Simulation summary

compound, space group, case, theory, remark, result
Pca2_1 ZrO2 (100) slab in vacuum (6 cation layers), -, "polar axis c, 1×2 cell, bare, doped with 2 Y for Zr and 1 O vacancy per 51 Å² cell, dopants in the second cation layer", LDA on r2SCAN+rVV10 geometries, not checked against measurements; the doped film is only metastable, solution energy (taking up bixbyite Y2O3 and giving off monoclinic ZrO2) 0.309 eV per Y; change on doping in the vacuum-level step (face near the dopants minus far face) -0.36 eV
tetragonal BaTiO3(001) thin film (space group P4mm) with platinum (001) top and bottom electrodes shorted together, -, "9 cation planes thick, ending in BaO, fcc Pt strained to fit the film, abrupt single-domain model", r2SCAN+rVV10, not checked against measurements; the film is so thin that its interfaces distort its middle, out-of-plane zero-field polarization of the structure in the film's middle 41.1 μC/cm²; electric displacement field in the film's middle 41.9 μC/cm²; out-of-plane strain in the film's middle (relative to the bulk at the same in-plane lattice) 0.8 %
S substituting for one Si atom at a depth of 3.0 Å in Co/Si-terminated CoSi(100), -, -, r2SCAN+rVV10 on rescaled rev-vdW-DF2 geometries, the same calculation in rev-vdW-DF2 missed its lab check on pure metals; the slab may have a lower magnetic state, "segregation energy (from the like site 4.4 Å deep, negative if this site is favored) -0.22 eV"
"Ti–V pair (neutral atoms, isolated)", -, "lowest electronic state found, relative to the separate atoms", scalar-relativistic LDA, not checked against measurements, interaction energy (0.5 Å apart) 959.8 eV; interaction energy (0.6 Å apart) 524.0 eV; interaction energy (0.7 Å apart) 278.8 eV; interaction energy (0.8 Å apart) 156.7 eV; interaction energy (0.9 Å apart) 92.54 eV; interaction energy (1 Å apart) 53.03 eV
amorphous In-Ga-Zn oxide (In:Ga:Zn = 5:1:6), -, "In atom (bonded to 5 O at 2.05 to 2.25 Å), defect-free, quenched sample 2", HSE06 on r2SCAN geometries, "such values missed their lab check, which had only other elements; a learned potential made the glass", quadrupole coupling C_Q of ¹¹⁵In 159 MHz
surface reaction Al(CH2CHCH2)(C2H5)_ads → Al(CH2CHCH2)_ads + C2H5_ads at the Al/Ir-terminated (110) surface of IrAl, -, -, rev-vdW-DF2, this method puts whole depositions too far uphill, reaction energy (each species adsorbed separately) 0.37 eV
bare α-Al2O3(0001), -, "ordered monolayer of the thiol C6HF5S (R-SH → RS* + H*, R = pentafluorophenyl, H* on a surface anion), 2.56 molecules per nm², 1 per cell", BEEF-vdW on rev-vdW-DF2 geometries, not checked against measurements, "reaction energy per molecule (from the uncoated surface and the gas, negative if favourable) -1.68 eV"
La3 N6 Ta2, I4/mmm, r2SCAN structure, r²SCAN, -, ballistic conductance per area (across the (001) plane) 0.0293 ×10¹⁵ S/m²; ballistic conductance per area (across the (100) plane) 0.238 ×10¹⁵ S/m²; ballistic conductance per area (across the (110) plane) 0.253 ×10¹⁵ S/m²; ballistic conductance per area (across the (101) plane) 0.233 ×10¹⁵ S/m²; ballistic conductance per area (across the (111) plane) 0.251 ×10¹⁵ S/m²
RhAl (rhodium aluminide), Pm-3m, "free-standing (100) slab, 0.45 nm thick,, 3 atomic layers, both faces Al-terminated", RPBE on rescaled r2SCAN geometries, not checked against measurements; the relaxation wasn't fully converged, "excess energy over the bulk crystal (0 K, surplus atoms referred to Al metal) 0.533 eV/atom; excess energy per nominal surface area (0 K, surplus atoms referred to Al metal) 1.41 J/m²"
F_O defect in amorphous Ga2O3, -, "at an O site originally bonded to Ga at 1.79 Å, Ga at 1.86 Å, Ga at 1.98 Å", r²SCAN, a learned potential made the glass; not checked against measurements; one site in one model, "reaction energy of filling the O vacancy (negative if favourable) (from ½F2, charge 0 when empty and +1 when filled, Fermi level at the conduction band minimum) -3.61 eV; reaction energy of filling the O vacancy (negative if favourable) (from ½F2, charge +2 when empty and +1 when filled, Fermi level at the conduction band minimum) -5.87 eV"
gas-phase dipolar dissociation e⁻ + AuCl(C2H4) → AuCl⁻ + C2H4⁺ + e⁻, -, -, PBE0-D3(BJ)//ωB97X-D3(BJ), not checked against measurements, thermochemical threshold energy at 0 K 10.27 eV
RhSi (rhodium silicide), Pnma, Ni incorporated on the Rh sublattice, LAK + defect scattering theory, "not checked against measurements; only the initial slope, as a whole at.% may add far less", residual resistivity in the dilute limit (averaged over directions) 52.4 μΩ cm per at.%